Simulation summary

Formula & Space group & Case & Theory & Result \\
\hline
SrBaSi$_{12}$ & #38 & - & PW91 & atomic volume 20 Å3/atom \\
SnSi3Ge4 & P3m1 & Bi substituting for Sn, 1 in 4 & GFN1-xTB (tight binding) & DOS within ~0.4 eV of E$_{F}$ 0.147 states/eV per atom \\